Computed values

With HSE06 on r²SCAN geometries, we obtain for an O atom (bonded to 2 In and 1 Ga; 3.71 Å from the defect) at an O vacancy (charge 0; the missing O was bonded to 1 In, 1 Ga and 2 Zn; nearest metals Ga at 1.5 Å, Zn at 1.7 Å, Zn at 2.1 Å, In at 2.4 Å and Zn at 3.4 Å) in amorphous In-Ga-Zn oxide (In:Ga:Zn = 4:2:3) (remark: such values missed their lab check; a learned potential made the glass) a quadrupole coupling C_Q of ¹⁷O of -3.93 MHz.